When AlN (P63mc) with Si on 2.78% of the Al sites (1.3×10²¹ cm⁻³) (periodic array of neutral dopants, at the undoped r2SCAN lattice, site symmetry m, no spin-orbit coupling) is calculated with HSE06 on r2SCAN geometries (remark: not checked against measurements; another form is close in energy, and other methods may prefer it), the CBM weight on Si is 3.4 % and the CBM spin splitting (minority − majority) is -0.107 eV.
When cubic BN (F-43m) with Si at 1.56% of the N positions and a dopant density of 1.3 × 10²¹ /cm³ (ordered neutral dopants, r2SCAN lattice parameters of the pristine host, site symmetry 3m, spin-orbit coupling neglected) is calculated with HSE06 on r2SCAN geometries (remark: not checked against measurements; another form is close in energy, and other methods may prefer it), the CBM weight on Si is 2.1 % and the CBM spin splitting (minority − majority) is 0.018 eV.